Computed values

r2SCAN with HSE06's shift gives amorphous P15Ge5Te47S33 (remark: a learned potential made the glass) an optical constant n at 1550 nm of 3.809. r2SCAN with HSE06's shift predicts that S30Te30Ge20Se20 glass (remark: a learned potential made the glass) has an optical constant n at 1550 nm of 2.894. r2SCAN with HSE06's shift predicts that Ge18As26Se56 glass (at.%) (remark: a learned potential made the glass; this method failed a lab check: Tauc gap, between like materials) has a calculated optical gap E_opt from Tauc extrapolation of 1.43 eV. r2SCAN with HSE06's shift gives (ZrO2)0.597(SiO2)0.356(La2O3)0.047 glass (remark: a learned potential made the glass) a calculated optical gap E_opt from Tauc extrapolation of 5.49 eV and an optical constant n at 633 nm of 1.933. r²SCAN gives Fe45Ni40P15 glass (at.%) (remark: a learned potential made the glass) a volumetric mass density of 7.729 g/cm³, a mean coordination number ⟨r⟩ of 12.3, a mean bond length ⟨d⟩ of 2.530 Å and a formation energy per atom of -0.125 eV per atom. r²SCAN gives Si25Sb15Se60 glass (at.%) (remark: a learned potential made the glass) a total dielectric constant (electronic + ionic) of 9.43. r2SCAN with HSE06's shift predicts that (TiO2)0.75(Nb2O5)0.144(La2O3)0.106 glass (remark: a learned potential made the glass) has a calculated optical gap E_opt from Tauc extrapolation of 4.16 eV and an optical constant n at 633 nm of 2.291. r²SCAN predicts that amorphous Mo70Pd30 (remark: a learned potential made the glass) has a volumetric mass density of 10.41 g/cm³, a mean coordination number ⟨r⟩ of 12.5, a mean bond length ⟨d⟩ of 2.831 Å and a formation energy per atom of 0.227 eV per atom. r2SCAN with HSE06's shift gives (HfO2)0.601(La2O3)0.273(Al2O3)0.126 glass (remark: a learned potential made the glass) a calculated optical gap E_opt from Tauc extrapolation of 5.60 eV and an optical constant n at 633 nm of 2.006. r²SCAN predicts that (TiO2)0.64(PbO)0.36 glass (remark: a learned potential made the glass) has a total dielectric constant (electronic + ionic) of 28.8. r²SCAN gives Zr59Cu22Hf19 glass (at.%) (remark: a learned potential made the glass) a volumetric mass density of 8.237 g/cm³, a mean coordination number ⟨r⟩ of 12.2, a mean bond length ⟨d⟩ of 3.071 Å and a formation energy per atom of 0.0444 eV per atom. r2SCAN+rVV10 gives amorphous Hf71Si20Y9 oxynitride with 50% N (remark: a learned potential made the glass) a volumetric mass density of 8.373 g/cm³, a Young's modulus (Y) of 152 GPa, an average cation coordination of 5.54, a mean bond length ⟨d⟩ of 2.100 Å and a formation energy per atom of -2.55 eV per atom. r2SCAN with HSE06's shift gives Ge50Si8P11S31 glass (at.%) (remark: a learned potential made the glass; this method failed a lab check: Tauc gap, between like materials) a calculated optical gap E_opt from Tauc extrapolation of 0.497 eV. r2SCAN with HSE06's shift predicts that Sb30Se30Ge20In20 glass (remark: a learned potential made the glass) has an optical constant n at 1550 nm of 4.958. r2SCAN with HSE06's shift predicts that In11Ge23Te39Se27 glass (at.%) (remark: a learned potential made the glass; this method failed a lab check: Tauc gap, between like materials) has a calculated optical gap E_opt from Tauc extrapolation of 0.843 eV. r2SCAN+rVV10 gives amorphous Hf65Lu35 oxynitride with 50% N (remark: a learned potential made the glass) a volumetric mass density of 9.956 g/cm³, a Young's modulus (Y) of 159 GPa, an average cation coordination of 5.71, a mean bond length ⟨d⟩ of 2.181 Å and a formation energy per atom of -2.71 eV per atom. r²SCAN gives amorphous H40Si23C22N15 at 2.489 g/cm³ (remark: a learned potential made the glass) a total dielectric constant (electronic + ionic) of 7.35. r2SCAN+rVV10 predicts that B20C63N17 glass (at.%, density 2.877 g/cm³) (remark: a learned potential made the glass) has a mean coordination number ⟨r⟩ of 3.44, a mean bond length ⟨d⟩ of 1.510 Å, a formation energy per atom of 0.231 eV per atom and a hydrostatic stress (compression positive) of 9.2 GPa. r2SCAN+rVV10 predicts that amorphous Zr63Ti37 oxide (remark: a learned potential made the glass) has a volumetric mass density of 4.927 g/cm³, a Young's modulus (Y) of 132 GPa, an average cation coordination of 6.19, a mean bond length ⟨d⟩ of 2.068 Å and a formation energy per atom of -3.53 eV per atom. r²SCAN predicts that Ga9Ge36Se55 glass (at.%) (remark: a learned potential made the glass) has a total dielectric constant (electronic + ionic) of 17.4. HSE gives Ge5Si20S75 glass (at.%) (remark: a learned potential made the glass) a calculated gap without tail states of 3.64 eV. r²SCAN gives (SnO2)0.51(SiO2)0.29(WO3)0.2 glass (remark: a learned potential made the glass) a total dielectric constant (electronic + ionic) of 9.86. r2SCAN with HSE06's shift predicts that amorphous Hf0.4Ta0.29Si0.16Zr0.15O2.145 (remark: a learned potential made the glass) has a calculated optical gap E_opt from Tauc extrapolation of 4.95 eV and an optical constant n at 633 nm of 2.028. r2SCAN+rVV10 gives As26Te33Se41 glass (at.%) (remark: a learned potential made the glass) a volumetric mass density of 4.906 g/cm³, a Young's modulus (Y) of 16.1 GPa, a mean coordination number ⟨r⟩ of 2.32, a mean bond length ⟨d⟩ of 2.552 Å and a formation energy per atom of 0.0419 eV per atom.